Compound; Symmetry; Functional; Result
La3Cu9Zn2; Immm; r2SCAN; "mean Bader charge (La) 1.42 e; mean Bader charge (Cu) -0.46 e; mean Bader charge (Zn) -0.06 e"
orthorhombic O10 Pa1 Ta3; Fddd, #70; r2SCAN; "mean Bader charge (Pa) 3.01 e; mean Bader charge (Ta) 3.09 e; mean Bader charge (O) -1.23 e"
C11H11Fe2NO7S2; P-1; r2SCAN+rVV10; "mean Bader charge (N) -1.11 e; mean Bader charge (H) 0.04 e; mean Bader charge (Fe) 0.79 e; mean Bader charge (C) 0.72 e; mean Bader charge (O) -1.19 e; mean Bader charge (S) -0.27 e"
Fr2TaSCl5; I4mm; r2SCAN+rVV10; "mean Bader charge (Fr) 0.89 e; mean Bader charge (Ta) 2.44 e; mean Bader charge (S) -0.85 e; mean Bader charge (Cl) -0.67 e"
orthorhombic Al1 Rh1 Yb1; Pnma, #62; r2SCAN; "mean Bader charge (Yb) 1.33 e; mean Bader charge (Rh) -2.64 e; mean Bader charge (Al) 1.31 e"
monoclinic Mo1 N8 Na4 Pu3; Cm, #8; r2SCAN; "mean Bader charge (Na) 0.85 e; mean Bader charge (Pu) 2.05 e; mean Bader charge (Mo) 2.15 e; mean Bader charge (N) -1.46 e"
Na4MgIn3; P-4m2; r2SCAN; "mean Bader charge (Na) 0.77 e; mean Bader charge (Mg) 0.90 e; mean Bader charge (In) -1.32 e"
RbBa(CO3)F; P-6m2; r2SCAN; "mean Bader charge (Rb) 0.91 e; mean Bader charge (Ba) 1.66 e; mean Bader charge (C) 2.31 e; mean Bader charge (O) -1.34 e; mean Bader charge (F) -0.86 e"
orthorhombic Cr1 Ir1 Pt1 V1; Pmmm, #47; r2SCAN; "mean Bader charge (V) 1.22 e; mean Bader charge (Cr) 0.91 e; mean Bader charge (Ir) -1.00 e; mean Bader charge (Pt) -1.13 e"
rhombohedral Ga3 Pd3 Sc1; R-3, #148; r2SCAN; "mean Bader charge (Sc) 1.61 e; mean Bader charge (Pd) -0.81 e; mean Bader charge (Ga) 0.27 e"
Cs5Cd2Tl11; Amm2; r2SCAN; "mean Bader charge (Cs) 0.67 e; mean Bader charge (Cd) -0.04 e; mean Bader charge (Tl) -0.30 e"
tetragonal B4 Ru4 Y1; I41/acd, #142; r2SCAN; "mean Bader charge (Y) 1.79 e; mean Bader charge (Ru) -0.20 e; mean Bader charge (B) -0.25 e"